LiV3O8 (space group P21/m) | r²SCAN | formation energy per atom: -2.50 eV per atom